Simulation summary

Formula; Symmetry; Functional; Softest zone-centre optic mode frequency (r²SCAN+U, negative when imaginary) [1/cm]; Highest zone-centre mode frequency from r²SCAN+U, neglecting LO–TO splitting [1/cm]; Minimum phonon frequency over cell-doubling q-points calculated with r2SCAN+U (negative values indicate imaginary modes) [1/cm]; Frequency of the most unstable phonon mode from r²SCAN+U (negative, or 0 if all modes are stable) [1/cm]; Upper limit of the r²SCAN+U phonon spectrum [1/cm]
cubic BaFeO3; Pm-3m; r2SCAN+U, harmonic; 167; 446; -49; -49; 464